Task: estimate the PBEsol ΔSCF on r²SCAN+rVV10 geometries result for a surface Si atom (bonded to 3 O, and to C of the adsorbate; 2.2 Å below the adsorbate-free surface's top heavy atom) beside reacted hexafluorobutadiene (turned into C5H3F6 (with CH3 from the slab, on Si)) on CH3-capped (101) facet of SiO2 in the α-cristobalite phase with 4.9 Si–CH3 bonds per nm² (adsorbate coverage of 0.61 per nm²) (remark: its lab check passed, but had no case like this; other products may be lower).
Answer: core-level Si 2p3/2 binding energy (from the vacuum level of the adsorbate-free surface, calibrated to one measured line) 107.19 eV and core-level Si 2p3/2 binding-energy shift (relative to the substrate's own line) -0.03 eV

Task: estimate the DD-r²SCAN result for an oxygen divacancy (VO–VO) in InGaZnO4 (#10) (ordered-cation model, O site with local environment In×3, Zn×1, mean 2.12 Å, and O site with local environment In×3, Zn×1, mean 2.12 Å, N↑ − N↓ equivalent to 1 μB at q = +1 and 0 μB at q = 0, q = 0 not in its lowest-energy configuration but a metastable one) (remark: one charge is never the lowest (negative U); such barriers missed their lab check, and real ones can be far lower).
Answer: classical capture barrier from the configuration-coordinate curves (electron capture at charge +1) 0.11 eV, Marcus capture barrier (electron capture at charge +1) 0.11 eV, classical capture barrier from the configuration-coordinate curves (hole capture at charge 0) 2.01 eV and Marcus capture barrier (hole capture at charge 0) 1.78 eV

Q: What does PBEsol ΔSCF on r²SCAN+rVV10 geometries give for a surface Ru atom (bonded to 9 Ru, and to O of the adsorbate; 1.2 Å below the adsorbate-free surface's top heavy atom) beside intact adsorbed tBuOH on O(2×2)/Ru(0001) surface with hcp-site O at 1/4 ML coverage (adsorbate coverage of 0.99 per nm²) (remark: its lab check passed, but had no case like this)?
A: The core-level Ru 3d5/2 binding energy (from the Fermi level, calibrated to one measured line) is 279.74 eV and the core-level Ru 3d5/2 binding-energy shift (relative to the substrate's own line) is -0.26 eV.

Task: estimate the HSE06 (partly with r²SCAN force constants) + T-matrix and Boltzmann transport result for Ge on Al's site in wurtzite AlN (P63mc) (charge -1, no free-carrier scattering, averaged over directions) (remark: the same calculation in r2SCAN missed its lab check on dopants that give free carriers; the defect's scattering is probably a little low).
Answer: lattice thermal conductivity at 300 K (1e17 defects/cm³) 337 W/(m K), lattice thermal conductivity at 300 K (1e18 defects/cm³) 319 W/(m K), lattice thermal conductivity at 300 K (1e19 defects/cm³) 244 W/(m K), lattice thermal conductivity at 300 K (1e20 defects/cm³) 105 W/(m K) and lattice thermal conductivity at 300 K (1e21 defects/cm³) 29.5 W/(m K)

Q: What does r²SCAN+rVV10 give for the etch step (*Si)2SiF2 → the surface without it + SiF2(g) (SiF2 leaving; once the site has reacted with 1 F2) on F-terminated Si(111) with one F per top-layer Si atom (simulation cell with a 1.15 nm² cross-section parallel to the surface) (remark: this method missed its lab check on desorption; an adsorbed atom starts beneath the surface; other bonds change too)?
A: The reaction energy (to the separated products) is 2.76 eV and the desorption energy of the gaseous product is 0.32 eV.

Q: What does PBEsol on HSE06 geometries give for a vacancy of Hf next to a vacancy of O in monoclinic HfO2 (P21/c) (charge -1, spin 1/2, on the O site with 3 Hf at a mean 2.08 Å, about C1 symmetry, nucleus: Hf with 7 O at 2.05 to 2.23 Å, 2.19 Å from the atom with the most spin) (remark: this charge is never the stable one; the isotropic part lacks core polarization)?
A: The isotropic ¹⁷⁷Hf hyperfine coupling a is -17.8 MHz and the axial ¹⁷⁷Hf hyperfine coupling b (A∥ = a + 2b) is 0.24 MHz.

Q: What does r²SCAN+rVV10 give for the reaction HexSH → C6H13* + S* + H* (in which further bonds part too; HexSH = hexanethiol) on bare molybdenum(110) (cell footprint 1.12 nm²) (remark: not checked against measurements; other bonds change too)?
A: The reaction energy (from the separated reactants to the adsorbed products) is -5.30 eV.

Task: estimate the one-shot HSE06 on r²SCAN+rVV10 orbitals and geometries result for free-standing α-Al2O3 in the corundum structure (R-3c, (11-20) slab, thickness = 6 cation layers) (hkl in the 4.8 × 4.8 × 13.0 Å cell setting, 2 HF/36 Å² adsorbed on each face) (remark: not checked against measurements; sensitive to the arrangement of H; the k-mesh can miss a band edge).
Answer: ionisation energy (mean of both faces) 8.68 eV, electron affinity (mean of both faces) 1.68 eV and calculated band gap (counting any surface states) 7.0 eV

Task: estimate the r²SCAN+rVV10 result for Ti(OiPr)4 adsorbed on β-Si3N4(0001) with 6.0 NH2 and 6.0 NH per nm² (coverage 0.67 per nm², intact).
Answer: shortest bond from adsorbate Ti to surface N 2.39 Å, shortest hydrogen bond (N-H···O, from the surface's H to the acceptor) 2.05 Å, largest change in Ti-O bond length on adsorption 0.058 Å and largest change in C-O bond length on adsorption 0.014 Å

Task: estimate the r²SCAN + T-matrix and Boltzmann transport result for Ga on the Si site (GaSi) in 3C-SiC (#216) (net charge -1 per defect, number density 1 x 10^20/cm^3, scattering by free charge carriers excluded) (remark: this method missed its lab check on dopants that give free carriers; the defect's scattering is probably a little low; may not be converged in the phonon mesh).
Answer: lattice thermal conductivity at 300 K (with only the defect's force-constant change) 414 W/(m K)

Task: estimate the r²SCAN+rVV10 result for m-phase Hf0.5Zr0.5O2 (P21/c) with a silicon content of 6.25% of all cations (in-plane cell vectors of the polar phase's (111) plane scaled by -3% biaxial strain, own orientation of lowest energy, one special quasi-random Hf15Zr15Si2O64 cell) (remark: the monoclinic phase is strongly distorted).
Answer: effective coordination number of Si 4.9, mean bond length of Si 1.736 Å, effective coordination number of Hf 6.3, mean bond length of Hf 2.105 Å, effective coordination number of Zr 6.3 and mean bond length of Zr 2.116 Å

Task: estimate the ωB97M-V//ωB97X-D3(BJ) result for gaseous SeEtCl (name: chloro(ethyl)selenium) (remark: not checked against measurements).
Answer: vertical ionization energy 8.73 eV, adiabatic ionization energy 8.63 eV, vertical electron affinity 0.00 eV, adiabatic electron affinity 1.46 eV and anion vertical detachment energy 2.98 eV

Task: estimate the rev-vdW-DF2//r²SCAN+rVV10 result for bis(tert-butylimido)bis(dimethylamido)molybdenum adsorbed on bare TiN(100) (1.78 nm² cell) (remark: not checked against measurements).
Answer: molecular adsorption energy (negative if bound) -3.51 eV